DFT results

Compound & Space group & Method & Phonon-limited resistivity at 300 K [μΩ cm] \\
\hline
TbGa$_{3}$ & P6$_{3}$/mmc & DFT (r2SCAN) & 20.8 \\
VOs$_{3}$B$_{8}$ & P6$_{3}$/mmc & DFT (r2SCAN) & 11.5 \\
Zn3Al & P4/mmm & DFT (r2SCAN) & 4.4 \\
TbB2C2 & P4/mbm & DFT (PBEsol) & 14.5 \\
PtZn$_{4}$ & I4/m & DFT (r2SCAN) & 10.6 \\
Mg$_{2}$Ni$_{9}$Ga$_{8}$ & R$\bar{3}$m & DFT (PBEsol) & 9.7 \\
PbPt$_{6}$O$_{8}$ & Pm$\bar{3}$ & DFT (r2SCAN) & 15.7 \\
Sc4SiPS2 & I4/mmm & DFT (r2SCAN) & 18.9 \\
ZrNbBeB3 & P3m1 & DFT (r2SCAN) & 12.1 \\
Ni$_{2}$SbTe$_{2}$ & P6$_{3}$/mmc & DFT (r2SCAN) & 30.4 \\
BiRe2O6 & C2/c & DFT (PBEsol) & 39.4 \\
Sc$_{3}$HfAs$_{4}$ & Pm$\bar{3}$m & DFT (r2SCAN) & 18.9 \\
Mg$_{2}$AgB$_{3}$ & P$\bar{3}$m1 & DFT (r2SCAN) & 11.0 \\
Li$_{2}$PdH$_{2}$ & I4/mmm & DFT (r2SCAN) & 10.8 \\
Hf$_{2}$GaC & P6$_{3}$/mmc & DFT (r2SCAN) & 19.3 \\
SrCuAl$_{3}$ & I4mm & DFT (PBEsol) & 10.7 \\
LaNiC$_{2}$ & Amm2 & DFT (r2SCAN) & 79.2 \\
ScMgAu$_{2}$ & P4/mmm & DFT (r2SCAN) & 13.8 \\
Li$_{2}$PdAg$_{2}$ & P4/mmm & DFT (r2SCAN) & 4.5 \\
ZnGaAl & P3m1 & DFT (r2SCAN) & 6.3 \\
Ca$_{3}$N & P$\bar{3}$m1 & DFT (r2SCAN) & 8.6 \\
ScCuAl4 & I4/mmm & DFT (r2SCAN) & 11.0 \\
Mg2PtHg & Fm-3m & DFT (r2SCAN) & 8.7 \\
Pt$_{2}$WO$_{4}$ & C2/c & DFT (r2SCAN) & 8.6 \\
Hf$_{2}$Te & C2/m & DFT (r2SCAN) & 116.0 \\
Co2Sn5 & C2/c & DFT (r2SCAN) & 48.5 \\
CaCo$_{2}$Si$_{2}$ & I4/mmm & DFT (r2SCAN) & 11.5 \\
Ti$_{4}$GeB$_{4}$N & P6$_{3}$/mmc & DFT (PBEsol) & 35.7 \\
NbSiB & Cmcm & DFT (PBEsol) & 9.1 \\
VReB$_{2}$ & Amm2 & DFT (r2SCAN) & 16.6 \\
BaPd2As2 & P4/mmm & DFT (r2SCAN) & 28.2 \\
β1-V$_{2}$H & - & DFT (r2SCAN) & 21.9 \\